Simulation summary

| formula | symmetry | system | theory | remark | result |
|---|---|---|---|---|---|
| zinc-doped wurtzite BeO (33.3% of cation sites) | - | zero pressure, single Be32Zn16O48 SQS realization, uniform (no nucleation or domain walls) switching through the layered hexagonal structure | r2SCAN+rVV10 | - | V_TS per cation 17.94 Å^3; c/a ratio at the transition state 1.699; theoretical VBM–CBM gap (at the transition state) 3.40 eV |
| 6L WS2 stack with AbA BcB CaC BcB CaC BcB stacking | - | stacking order: bottom → top, anions: uppercase | rev-vdW-DF2 | not checked against measurements; this method probably binds layers somewhat too strongly | binding energy per interface between layers 22.58 meV Å⁻² |
| subsurface interstitial O under the ferromagnetic Ni(111) surface | - | 4.2 O/nm² adlayer (2 per cell), weakest-bound atom placed in its most stable position 2.15 to 4.3 Å beneath the surface, all others adsorbed | rev-vdW-DF2 | this method missed its lab check on pure metals | energy difference ΔE with respect to O at the surface adsorption site 2.69 eV |
| hydrogenated amorphous carbon with 36 atomic percent hydrogen (simulated as C96H54) | - | reaction C=C + HCl → C(Cl)-CH of one molecule with one C=C bond, arithmetic mean across 3 typical bonds | rev-vdW-DF2 on r2SCAN+rVV10 geometries | the same calculation in r2SCAN+rVV10 missed its lab check on reaction energies; the glass is a bond-switching model | net reaction energy E_rxn (reference: molecule in vacuum and empty glass matrix, negative values favorable) 1.15 eV |
| amorphous HfSiO4 network | - | reaction Si-O + CH3OH → Si-OCH3 + H-O of one molecule with one Si-O bond, single reactive Si–O bond (1.6 Å, chosen for low TS energy), attacked Si coordinated to 4 O, leaving O coordinated to 1 Si and 1 Hf, making 151° with the bond, molecule sitting beside it before reacting | r2SCAN+rVV10 | a learned potential made the glass; other bonds change too | distance between the attacked Si and the leaving O 1.60 Å; distance between the attacked Si and the O of the molecule 4.02 Å; O–H distance (O from the molecule, H the transferred atom) 0.98 Å; distance between the leaving O and the transferred H 4.43 Å |
| Pb-doped Si3Ge (P-4m2, 1.5×10²¹ cm⁻³, 4.17% of Si sites substituted) | - | ordered (non-random) alloy, ordered array of neutral dopants, site adjacent to 2 Si and 2 Ge atoms, undoped-host r2SCAN cell, site point group C2v, SOC off | LAK on r2SCAN geometries | the same calculation in HSE06 missed its lab check; another form is close in energy, and other methods may prefer it | theoretical doping-induced change in the separation of the host-like conduction and valence band edges -0.121 eV |
| Si-substituted anatase TiO2 (I41/amd) ([Si] = 1.8×10²¹ cm⁻³, 6.25% of Ti sites) | - | neutral dopants in a periodic supercell, undoped r2SCAN lattice parameters, without SOC | LAK on r2SCAN geometries | not checked against measurements | number of free carriers per dopant atom in the host bands 0.00 |
| a-GaZnO (Ga:Zn = 5:1) | - | O atom (bonded to 2 Ga; 3.63 Å from the defect) at an O vacancy (charge 0; the missing O was bonded to 3 Ga; nearest metals Ga at 1.5 Å, Ga at 1.6 Å, Ga at 2.1 Å, Ga at 3.6 Å and Ga at 3.7 Å) | HSE06 on r2SCAN geometries | such values missed their lab check; a learned potential made the glass | ¹⁷O quadrupolar coupling constant C_Q 4.85 MHz |
| one Nb atom on suspended single-layer 1H-MoSe2 with one O substituting for Se on the upper side | - | - | HSE06+rVV10 on r2SCAN+rVV10 geometries | not checked against measurements; the highest hop lies on one face, not in the crossing; assumes that the spin changes freely; at its deepest site the atom has taken the place of one Mo, which it pushed off; a lower state that displaces an atom of the sheet isn't counted | permeation barrier across the sheet, referenced to the lowest-energy site 2.19 eV |
| In2SSe2 quintuple layer of α-In2Se3 type (Se-In-Se-In-S from the top) | - | coherent polarization reversal at fixed lattice, polar form having its fourfold metal below | DFT (PBEsol) | not checked against measurements | polarization switching barrier starting from the polar form 36.17 meV per 5-atom cell; reverse switching barrier (reversed → polar) 27.95 meV per 5-atom cell |
| hydroxylated m-HfO2(001) at a bridging OH coverage of 7.6 nm⁻² | - | Cl atom (in Cl5Si2; bonded to Si, and to Hf of the surface; accepting an H bond from O) of the adsorbed product of the step O-H* + Si2Cl6 → O-Si(SiCl3)Cl2* + HCl (SiCl3 = trichlorosilyl), adsorption density 0.95 nm⁻² | PBEsol ΔSCF on r2SCAN+rVV10 geometries | its lab check passed, but had no case like this; the product may have lower forms | Cl 2p3/2 binding energy (referenced to the vacuum level of the adsorbate-free surface, calibrated to one measured line) 203.93 eV |
| intermediate of the gas-phase ligand exchange PtH(CH3)(cod) + SiH4 → PtH2(cod) + SiH3CH3 | - | singlet, whose only reacting bonds are the old Pt-C and the new Pt-H; cod: 1,5-cyclooctadiene | ωB97X-D3(BJ) | - | S − ΣS(free reactants) at 298 K, 1 bar -148.2 J/(mol K); d(Pt–Si) of the additional bond between the reactants 2.30 Å; MBO of the extra Pt–Si bond between the two reactants 0.91; Hirshfeld partial charge summed over the first reactant's atoms 0.19 e |
| 4H-SiC | P63mc | As on Si's site next to Cl on C's site, 4H polytype, charge -1, spin 1/2, on the hexagonal site of C and the hexagonal site of Si, about C1 symmetry, nucleus: C with 4 Si at 1.88 to 1.89 Å, 4.42 Å from the atom with the most spin | hybrid DFT (HSE06) | - | smallest-magnitude principal component of the carbon-13 HFC tensor 23.6 MHz; ¹³C hyperfine principal value A_2 (intermediate in magnitude) 23.7 MHz; ¹³C hyperfine principal value A_zz (largest in magnitude) 27.4 MHz; core polarisation term of the ¹³C isotropic HFCC -0.66 MHz |
| Mo2C (dimolybdenum carbide) | #60 | rhenium diffusion via vacancies, substituting for Mo, with an Mo vacancy partner, cell setting a < c < b | PBEsol on r2SCAN geometries | not checked against measurements; activation energies built on it missed their lab check | migration barrier within the (010) plane 2.90 eV; upper bound on the 3D migration barrier 3.32 eV; peak energy of the highest impurity–vacancy exchange step, measured from the most strongly bound impurity–vacancy pair 2.90 eV |
| a-Si2N2O (1.7 NH2 nm⁻², 3.4 OH nm⁻², 3.4 NH nm⁻²) | - | etch step (*N)(*O)2SiF + H2O(g) → (*N)(*O)SiF(OH) + *OH (H2O breaking the Si-O back bond), Si bound before reaction to one F (1.59 Å), two O (1.62 and 1.62 Å) and one N (1.70 Å), of which the 1.62 Å bond breaks, 1.18 nm² in-plane cell | rev-vdW-DF2//r2SCAN+rVV10 | not checked against measurements; its edge-sharing tetrahedra may be unusually reactive; one patch of a glass that a learned potential made; one site of one small amorphous model; the surface is metastable, as it has a lower form | energy change on forming the product from the separated reactants -0.15 eV |
| Si3N4/Al0.25Ga0.75N structure with polar interfaces | - | Ga atom (bonded to 1 H at 1.90 Å and 4 N at 1.93 to 2.02 Å; bonded to the added H; 3.3 Å into the Al0.25Ga0.75N from the interface at the metal face (0001) of Al0.25Ga0.75N) at interstitial H (charge -1; 2.6 Å into the Al0.25Ga0.75N from the interface at the metal face (0001) of Al0.25Ga0.75N) in a stack | PBEsol ΔSCF on HSE06 geometries | atoms' shifts narrowly missed their lab check; one small model of the interface | Ga 2p chemical shift relative to the same atom in the absence of the defect -0.66 eV; Ga 2p ΔBE, initial-state part (with defect minus without, same atom) -0.67 eV; ΔE_B^final(Ga 2p), screening term only, vs. the same atom without the defect 0.01 eV |